First-principles data

Formula, Space group, Functional, Volume [Å³ per atom]
ErCsTe2, #194, HSEsol, 37.3
SnO5S, #62, HSE06, 13.2